{"compound": "Ca2 Cd1 Ge1", "space_group": "Fmmm, no. 69", "method": "DFT (PBE)", "lattice constant a [Å]": 7.933, "lattice constant b [Å]": 10.15, "lattice constant c [Å]": 10.19, "density [g/cm³]": 4.294, "mean distance to the nearest neighbour [Å]": 3.180}
{"compound": "In2AlGaO6", "space_group": "R3", "system": "-2% biaxial strain in the (0001) plane", "method": "DFT (PBEsol)", "lattice constant a [Å]": 5.105, "lattice constant c [Å]": 13.82, "density [g/cm³]": 6.746, "mean distance to the nearest neighbour [Å]": 1.939, "shortest distance from Ga to its first shell of neighbours [Å]": 1.928, "longest distance from Ga to its first shell of neighbours [Å]": 2.073}
{"compound": "C6 Nb5 Ta1", "space_group": "P-6, no. 174", "system": "biaxial ε_∥ = +1%, (0001) plane", "method": "DFT (r2SCAN)", "lattice constant a [Å]": 5.364, "lattice constant c [Å]": 5.951, "density [g/cm³]": 8.034, "mean distance to the nearest neighbour [Å]": 2.171, "shortest distance from Nb to its first shell of neighbours [Å]": 2.149, "longest distance from Nb to its first shell of neighbours [Å]": 2.228}
{"compound": "LiAgO", "space_group": "C2/c", "system": "at 2.5 GPa", "method": "DFT (r2SCAN)", "lattice constant a [Å]": 6.736, "lattice constant b [Å]": 7.414, "lattice constant c [Å]": 6.130, "density [g/cm³]": 5.754, "mean distance to the nearest neighbour [Å]": 1.915, "mean distance from the Ag site to its 2 nearest neighbours [Å]": 2.092}